## cubic TiC (space group Fm-3m, cubic), vacancy-mediated migration of Na, at a Ti lattice site with a paired Ti vacancy, rich limits bounded by the pure elements or by spontaneously forming vacancies, no competing compounds included
RPBE on r²SCAN geometries results
remark: the same calculation in r2SCAN missed its lab check; a lower path may be missing; diffusion in real samples may be far faster
activation energy of diffusion with equilibrium vacancies, Ti-rich: 6.02 eV
activation energy of diffusion with equilibrium vacancies, C-rich: 5.52 eV

## clean InAs(110), reaction SbH3(g) → SbH2* + H* (dissociative adsorption; SbH2 goes to the In atom and H to the As atom) at two bonded surface atoms (bare In and bare As), 1.57 nm² cell
HSE06-D3(BJ)//r²SCAN+rVV10 results
remark: not checked against measurements
reactant adsorption energy (negative if bound): -0.81 eV
reaction energy from separated reactants to product: -0.80 eV
best-site reaction energy, separated reactants to product (best of the sites found): -1.16 eV

## amorphous In-Ga-Zn-O (In:Ga:Zn = 4:1:1), O atom (bonded to 2 In and 1 Zn; 3.12 Å from the defect) at an O vacancy holding one H (charge +1; as H on metal; the missing O was bonded to 3 In and 1 Zn; nearest metals In at 2.2 Å, In at 2.3 Å, Zn at 2.5 Å, In at 2.6 Å and Ga at 3.3 Å)
DFT (r2SCAN) results
remark: such values missed their lab check; a learned potential made the glass
nuclear quadrupole coupling constant C_Q of ¹⁷O: 5.40 MHz
electric field gradient asymmetry parameter: 0.55

## a-In-Ga-O (cation ratio In:Ga = 2:1), In atom (bonded to 6 O at 2.13 to 2.33 Å), sample 3, generated by quenching, no defect introduced
r²SCAN with semicore states results
remark: such values missed their lab check, which had only other elements; a learned potential made the glass
indium-115 quadrupolar coupling C_Q: 158 MHz

## SiO2(101) (α-cristobalite, 4.9 single silanols/nm²), band of the symmetric Ru-C stretch of CH bonded to two C and Ru (one mode per cell) at the reacting site before the step O-Ru(C5H5)* + HCOOH → O-Ru(O2CH)* + CpH (earlier: RuCp2 binds at O-H and loses Cp as CpH), in-plane cell area of 1.6 nm²
r²SCAN+rVV10 results
mean bond length ⟨r⟩ of the stretching bonds: 2.116 angstrom
interatomic force constant along the bond axis, from the Cartesian Hessian: 8.6 eV/Å²

## pristine TiN (100) facet, C atom (in C4H10N; bonded to 3 H and C; one of 3 alike) of the adsorbed product of the step SiH2(NHtBu)2 → SiH2(NHtBu)* + NHtBu*, surface coverage 0.86 nm⁻²
r²SCAN ΔSCF on r²SCAN+rVV10 geometries results
remark: not checked against measurements; the program warned about the relaxation's electronic state; the product may have lower forms
initial-state part of the C 1s shift (relative to C bonded to 3 H and C in gaseous SiH2(NHtBu)2, after adding the adsorbate-free surface's work function): 0.18 eV

## WO2Cl2 adsorbed on Si-terminated tetragonal WSi2(112) precovered with 4.8 CH3 per nm², in-plane cell area 1.24 nm²
rev-vdW-DF2 results
remark: a rough estimate, and no saddle
penetration energy of the molecule through the preadsorbed layer vs. gas phase: 0.41 eV

## ferroelectric LiNbO3 (space group R3c, rhombohedral), Nb-site Pt (PtNb)
DFT (r2SCAN) results
remark: this charge state isn't settled
nearest-neighbour distance d_NN of Pt (neighbour: O), charge -3: 2.09 angstrom
Δr(Pt) from the lattice site, q = -3: 0.15 angstrom

## Ge dangling bond bonded to two Si atoms and one Ge atom near the interface between SiO2 and fully relaxed Si0.25Ge0.75(001), 0.9 Å into the Si0.25Ge0.75 from interface 1, total charge 0, reaction: Ge-H + H2O → Ge-OH + H2
r²SCAN+rVV10 results
remark: one path at one site in one model; an end point may not be fully relaxed; the products have a lower arrangement; not checked against measurements
backward barrier: 0.95 eV

## amorphous In-Ga-Zn oxide (In:Ga:Zn = 1:1:2), O atom (bonded to 1 In and 2 Ga; 3.37 Å from the defect) at an O vacancy holding one H (charge +1; as H on metal; the missing O was bonded to 2 Ga and 1 Zn; nearest metals Ga at 1.8 Å, Zn at 2.2 Å, Ga at 2.9 Å, Zn at 3.1 Å and Zn at 3.2 Å)
LAK on r²SCAN geometries results
remark: such values missed their lab check; a learned potential made the glass; includes a lasting rearrangement of the glass
nuclear quadrupole coupling constant C_Q of ¹⁷O: 6.27 MHz

## zircon-type HfSiO4, Hf vacancy defect paired with Hf-site Ti (VHf–TiHf), charge 0, atom: Ti with 7 O at 1.84 to 2.18 Å, part of the defect
DFT (r2SCAN) results
ground-state Bader charge of Ti: 2.38 e

## hydroxylated monoclinic HfO2(-111) surface with terminal and bridging OH densities of 2.3 and 2.3 nm⁻², respectively, reaction O-H* + W(NtBu)2(NMe2)2 → O-W(NtBu)2(NMe2)* + HNMe2 (first ligand exchange), A = 1.31 nm² per surface cell
r²SCAN+rVV10 results
d(H–N) at the TS (bond formed): 1.19 angstrom
d(W–O) at the TS (bond formed): 2.11 angstrom
transition-state interatomic distance of the O–H bond broken in the reaction: 1.28 angstrom
transition-state interatomic distance of the W–N bond broken in the reaction: 2.13 angstrom
minimum possible magnitude of the imaginary frequency at the saddle point: 187 cm^-1